Simulation summary

Be3 Cd5 S7 Te1 (Cm, monoclinic) (ε_[010] = -2%, uniaxial) was studied in PBEsol, where its harmonic mean of the directional hole effective masses equals 0.501 m_0, its E_strain equals 1.978 meV/atom and its σ (uniaxial, tension positive) equals -1.391 GPa.